DFT results

r2SCAN+rVV10 shifted to the HSE06 gap gives Al2Te2BrCl (space group Cm, #8) an E_onset (direct absorption, α = 1/μm) of 3.64 eV, a computed blueshift of the absorption onset from the bandgap of 0.72 eV, an E_onset (direct absorption, α = 10/μm) of 3.97 eV, a direct optical absorption coefficient α at λ = 589 nm of 0.00 per μm and a theoretical maximum power conversion efficiency of a 0.5 μm thick solar cell from direct absorption of 1.1 %.
r2SCAN+U shifted to the HSE06 gap gives CoSrF4 (space group P2_1, #4) an E_onset (direct absorption, α = 1/μm) of 6.15 eV, a computed blueshift of the absorption onset from the bandgap of 1.00 eV, an E_onset (direct absorption, α = 10/μm) of 7.40 eV, a direct optical absorption coefficient α at λ = 589 nm of 0.00 per μm and a theoretical maximum power conversion efficiency of a 0.5 μm thick solar cell from direct absorption of 0.0 %.
r2SCAN shifted to the HSE06 gap gives Mg30CuSrO32 (space group P4/mmm, #123) an E_onset (direct absorption, α = 1/μm) of 4.53 eV, a computed blueshift of the absorption onset from the bandgap of 0.57 eV, an E_onset (direct absorption, α = 10/μm) of 4.57 eV, a direct optical absorption coefficient α at λ = 589 nm of 0.00 per μm and a theoretical maximum power conversion efficiency of a 0.5 μm thick solar cell from direct absorption of 0.0 %.
r2SCAN+rVV10 shifted to the HSE06 gap predicts that C18H12F2O6 (space group P2_1/c, #14) has an E_onset (direct absorption, α = 1/μm) of 4.96 eV, a computed blueshift of the absorption onset from the bandgap of 0.01 eV, an E_onset (direct absorption, α = 10/μm) of 5.26 eV, a direct optical absorption coefficient α at λ = 589 nm of 0.00 per μm and a theoretical maximum power conversion efficiency of a 0.5 μm thick solar cell from direct absorption of 0.0 %.
r2SCAN shifted to the HSE06 gap predicts that LaGe3N5 (space group P2_12_12_1, #19) has an E_onset (direct absorption, α = 1/μm) of 4.14 eV, a computed blueshift of the absorption onset from the bandgap of 0.18 eV, an E_onset (direct absorption, α = 10/μm) of 4.87 eV, a direct optical absorption coefficient α at λ = 589 nm of 0.00 per μm and a theoretical maximum power conversion efficiency of a 0.5 μm thick solar cell from direct absorption of 0.0 %.
r2SCAN+rVV10 shifted to the HSE06 gap predicts that C11H16BrClNOPt (space group P-1, #2) has an E_onset (direct absorption, α = 1/μm) of 3.70 eV, a computed blueshift of the absorption onset from the bandgap of 0.16 eV, an E_onset (direct absorption, α = 10/μm) of 4.28 eV, a direct optical absorption coefficient α at λ = 589 nm of 0.00 per μm and a theoretical maximum power conversion efficiency of a 0.5 μm thick solar cell from direct absorption of 0.7 %.
r2SCAN+U shifted to the HSE06 gap gives Al19CrO30 (space group P1) an E_onset (direct absorption, α = 1/μm) of 5.92 eV, a computed blueshift of the absorption onset from the bandgap of 0.21 eV, an E_onset (direct absorption, α = 10/μm) of 7.22 eV, a direct optical absorption coefficient α at λ = 589 nm of 0.00 per μm and a theoretical maximum power conversion efficiency of a 0.5 μm thick solar cell from direct absorption of 0.0 %.
r2SCAN shifted to the HSE06 gap predicts that ZrMgO3 (space group R-3, #148) has an E_onset (direct absorption, α = 1/μm) of 6.25 eV, a computed blueshift of the absorption onset from the bandgap of 0.03 eV, an E_onset (direct absorption, α = 10/μm) of 6.47 eV, a direct optical absorption coefficient α at λ = 589 nm of 0.00 per μm and a theoretical maximum power conversion efficiency of a 0.5 μm thick solar cell from direct absorption of 0.0 %.
r2SCAN shifted to the HSE06 gap predicts that HfEr2Na2S6 (space group C2/m, #12) (remark: 4f levels left out) has an E_onset (direct absorption, α = 1/μm) of 3.60 eV, a computed blueshift of the absorption onset from the bandgap of 0.71 eV, an E_onset (direct absorption, α = 10/μm) of 3.81 eV, a direct optical absorption coefficient α at λ = 589 nm of 0.00 per μm and a theoretical maximum power conversion efficiency of a 0.5 μm thick solar cell from direct absorption of 0.8 %.
r2SCAN shifted to the HSE06 gap gives Rb2BeH4 (space group Pnma) an E_onset (direct absorption, α = 1/μm) of 5.87 eV, a computed blueshift of the absorption onset from the bandgap of 0.09 eV, an E_onset (direct absorption, α = 10/μm) of 6.10 eV, a direct optical absorption coefficient α at λ = 589 nm of 0.00 per μm and a theoretical maximum power conversion efficiency of a 0.5 μm thick solar cell from direct absorption of 0.0 %.
r2SCAN shifted to the HSE06 gap gives PtLiIO6 (space group P-31c, #163) an E_onset (direct absorption, α = 1/μm) of 3.95 eV, a computed blueshift of the absorption onset from the bandgap of 0.15 eV, an E_onset (direct absorption, α = 10/μm) of 4.36 eV, a direct optical absorption coefficient α at λ = 589 nm of 0.00 per μm and a theoretical maximum power conversion efficiency of a 0.5 μm thick solar cell from direct absorption of 0.1 %.
r2SCAN shifted to the HSE06 gap gives TlBiS2O8 (space group R-3, #148) an E_onset (direct absorption, α = 1/μm) of 5.57 eV, a computed blueshift of the absorption onset from the bandgap of 0.03 eV, an E_onset (direct absorption, α = 10/μm) of 5.72 eV, a direct optical absorption coefficient α at λ = 589 nm of 0.00 per μm and a theoretical maximum power conversion efficiency of a 0.5 μm thick solar cell from direct absorption of 0.0 %.